## low-density a-InGaZnO$_4$ model with ρ = 5.53 g·cm⁻³, O atom (bonded to 2 In, 1 Ga and 1 Zn; 3.07 Å from the defect) at interstitial H (charge -1; as a hydroxyl; nearest metals Zn at 2.4 Å, In at 2.5 Å, In at 2.5 Å, In at 2.6 Å and Ga at 2.9 Å)
r2SCAN results
remark: such values missed their lab check; a learned potential made the glass; it may ionize in a larger cell; metals trap two of the electrons, and in HSE06 such forms are almost never as stable as charge +1
¹⁷O quadrupolar coupling constant C_Q: -3.68 MHz
asymmetry η$_Q$ of the quadrupole coupling tensor: 0.50